Computed values

Task: estimate the LAK on r²SCAN geometries result for an In atom (neighbours O at 2.09, 2.12, 2.14, 2.25, 2.31 and 2.40 Å; nearest metal Zn at 2.99 Å; 2.75 Å from the defect) at interstitial H (charge 0; as H on metal; nearest metals Zn at 1.7 Å, Zn at 1.9 Å, In at 2.7 Å, Ga at 2.9 Å and Ga at 3.1 Å) in amorphous InGaZnO4 quenched at 270 K/ps (remark: a learned potential made the glass; the structure isn't a minimum in HSE06; this form is never the stable one in HSE06).
Answer: s contribution to the local spin moment in the PAW sphere -0.003 electrons, p spin population ρ_p inside the atom's PAW sphere -0.003 electrons and d-projected spin population within the atomic PAW sphere -0.001 electrons

Q: What does LAK on r²SCAN geometries give for a Ga atom (neighbours O at 1.82, 1.84 and 1.88 Å; nearest metal Ga at 2.85 Å; 1.9 Å from the defect) with the most spin in its sphere at an O vacancy (charge +1; the missing O was bonded to 3 Ga; nearest metals Ga at 1.7 Å, Ga at 1.9 Å, Ga at 2.2 Å, Ga at 3.4 Å and Ga at 3.5 Å) in amorphous In-Ga-Zn oxide (In:Ga:Zn = 1:3:2) (remark: a learned potential made the glass; this form is never the stable one in HSE06)?
A: The s contribution to the local spin moment in the PAW sphere is 0.077 electrons, the p spin population ρ_p inside the atom's PAW sphere is 0.097 electrons and the d-projected spin population within the atomic PAW sphere is 0.007 electrons.

Task: estimate the DFT (r2SCAN) result for an O atom (neighbours Ga at 1.83 Å (which has 4 O), Ga at 1.87 Å (4 O), Ga at 2.02 Å (6 O); 2.6 Å from the defect) at interstitial H (charge 0; as unbonded H; nearest metals Ga at 2.6 Å, Ga at 2.9 Å, Ga at 2.9 Å, Ga at 2.9 Å and Ga at 3.0 Å) in am-Ga2O3 (remark: a learned potential made the glass; the structure isn't a minimum in HSE06; this form is never the stable one in HSE06).
Answer: s contribution to the local spin moment in the PAW sphere 0.002 electrons and p spin population ρ_p inside the atom's PAW sphere 0.032 electrons

Q: What does DFT (r2SCAN) give for an H atom (neighbours Zn at 1.75 Å (which has 3 O), Zn at 1.89 Å (3 O); nearest O at 2.49 and 2.60 Å; H at 1.96 Å) with the most spin in its sphere at an O vacancy holding two H (charge +1; as two H on metals; the missing O was bonded to 4 Zn; nearest metals Zn at 1.8 Å, Zn at 1.9 Å, Zn at 1.9 Å, Zn at 2.1 Å and Ga at 3.5 Å) in amorphous phase of In-Ga-Zn-O with 5:1:6 cation stoichiometry (remark: a learned potential made the glass; the structure isn't a minimum in HSE06; this form is never the stable one in HSE06)?
A: The s contribution to the local spin moment in the PAW sphere is 0.176 electrons.

Q: What does LAK on r²SCAN geometries give for an O atom (neighbours Ga at 1.82 Å (which has 4 O), Ga at 1.86 Å (3 O), Zn at 1.99 Å (4 O); 2.97 Å from the defect) at an O vacancy holding one H (charge 0; as H on metal; the missing O was bonded to 1 In, 2 Ga and 1 Zn; nearest metals Ga at 1.7 Å, Ga at 1.9 Å, Zn at 1.9 Å, In at 2.6 Å and Ga at 3.2 Å) in amorphous phase of In-Ga-Zn-O with 1:3:6 cation stoichiometry (remark: a learned potential made the glass; this form is never the stable one in HSE06)?
A: The s contribution to the local spin moment in the PAW sphere is 0.005 electrons and the p spin population ρ_p inside the atom's PAW sphere is 0.073 electrons.

Q: What does DFT (r2SCAN) give for an O atom (neighbours Ga at 1.81 Å (which has 3 O), In at 2.09 Å (6 O), In at 2.20 Å (6 O); 3.06 Å from the defect) at an O vacancy (charge +1; the missing O was bonded to 1 In and 2 Ga; nearest metals Ga at 1.6 Å, Ga at 1.7 Å, In at 2.6 Å, Ga at 3.3 Å and In at 3.7 Å) in amorphous ternary oxide containing indium and gallium in a mole ratio of 1 to 5 (remark: a learned potential made the glass; this form is never the stable one in HSE06)?
A: The s contribution to the local spin moment in the PAW sphere is 0.003 electrons and the p spin population ρ_p inside the atom's PAW sphere is 0.045 electrons.

Task: estimate the DFT (r2SCAN) result for a Zn atom (neighbours O at 1.94, 2.02, 2.03 and 2.11 Å; H at 1.89 Å; nearest metal Zn at 2.80 Å; 1.89 Å from the defect) at interstitial H (charge 0; as H on metal; nearest metals Zn at 1.8 Å, Zn at 1.9 Å, Ga at 2.5 Å, Ga at 3.2 Å and Zn at 3.5 Å) in amorphous ternary oxide containing gallium and zinc in a mole ratio of 1 to 1 (remark: a learned potential made the glass; the structure isn't a minimum in HSE06; this form is never the stable one in HSE06).
Answer: s contribution to the local spin moment in the PAW sphere -0.006 electrons, p spin population ρ_p inside the atom's PAW sphere 0.001 electrons and d-projected spin population within the atomic PAW sphere 0.039 electrons

Q: What does LAK on r²SCAN geometries give for an In atom (neighbours O at 2.04, 2.07 and 2.20 Å; nearest metal Ga at 3.03 Å; 1.58 Å from the defect) with the most spin in its sphere at an O vacancy holding one H (charge 0; as H on metal; the missing O was bonded to 1 In and 2 Ga; nearest metals In at 1.6 Å, Ga at 2.0 Å, Ga at 2.7 Å, Ga at 3.5 Å and In at 3.7 Å) in amorphous ternary oxide containing indium and gallium in a mole ratio of 1 to 1 (remark: a learned potential made the glass; this form is never the stable one in HSE06)?
A: The s contribution to the local spin moment in the PAW sphere is 0.166 electrons, the p spin population ρ_p inside the atom's PAW sphere is 0.121 electrons and the d-projected spin population within the atomic PAW sphere is -0.009 electrons.

Task: estimate the DFT (r2SCAN) result for an O atom (neighbours Zn at 1.97 Å (which has 4 O), Ga at 1.99 Å (3 O), In at 2.11 Å (6 O), In at 2.43 Å (6 O); 3.01 Å from the defect) at an O vacancy (charge +1; the missing O was bonded to 3 Ga; nearest metals Ga at 1.7 Å, Ga at 2.7 Å, Ga at 3.2 Å, Zn at 3.3 Å and Zn at 3.4 Å) in amorphous phase of In-Ga-Zn-O with 1:2:1 cation stoichiometry (remark: a learned potential made the glass; this form is never the stable one in HSE06).
Answer: s contribution to the local spin moment in the PAW sphere 0.010 electrons and p spin population ρ_p inside the atom's PAW sphere 0.042 electrons

Task: estimate the LAK on r²SCAN geometries result for a Ga atom (neighbours O at 1.84, 1.87 and 1.88 Å; nearest metal In at 3.03 Å; 1.68 Å from the defect) with the most spin in its sphere at an O vacancy (charge +1; the missing O was bonded to 2 Ga and 1 Zn; nearest metals Ga at 1.7 Å, Zn at 2.0 Å, Ga at 2.3 Å, Zn at 3.0 Å and In at 3.1 Å) in amorphous In-Ga-Zn oxide (In:Ga:Zn = 2:1:2) (remark: a learned potential made the glass; it may ionize in a larger cell; this form is never the stable one in HSE06).
Answer: s contribution to the local spin moment in the PAW sphere 0.112 electrons, p spin population ρ_p inside the atom's PAW sphere 0.096 electrons and d-projected spin population within the atomic PAW sphere 0.005 electrons

Task: estimate the DFT (r2SCAN) result for an In atom (neighbours O at 2.08, 2.09, 2.13, 2.15 and 2.15 Å; nearest metal Zn at 2.88 Å; 4.83 Å from the defect) at an O vacancy (charge +1; the missing O was bonded to 1 In and 2 Zn; nearest metals Zn at 1.6 Å, Zn at 1.7 Å, Zn at 2.7 Å, In at 3.0 Å and In at 3.1 Å) in amorphous phase of In-Ga-Zn-O with 1:1:4 cation stoichiometry (remark: a learned potential made the glass; it may ionize in a larger cell; this form is never the stable one in HSE06).
Answer: s contribution to the local spin moment in the PAW sphere 0.002 electrons, p spin population ρ_p inside the atom's PAW sphere 0.001 electrons and d-projected spin population within the atomic PAW sphere 0.000 electrons

Q: What does DFT (r2SCAN) give for a Ga atom (neighbours O at 1.83, 1.84, 1.86 and 1.88 Å; nearest metal Zn at 3.03 Å; 4.47 Å from the defect) at an O vacancy (charge +1; the missing O was bonded to 2 Ga and 1 Zn; nearest metals Ga at 1.6 Å, Zn at 2.0 Å, Ga at 2.5 Å, Zn at 2.9 Å and Ga at 3.1 Å) in amorphous ternary oxide containing gallium and zinc in a mole ratio of 2 to 1 (remark: a learned potential made the glass; this form is never the stable one in HSE06)?
A: The s contribution to the local spin moment in the PAW sphere is 0.005 electrons, the p spin population ρ_p inside the atom's PAW sphere is 0.003 electrons and the d-projected spin population within the atomic PAW sphere is 0.001 electrons.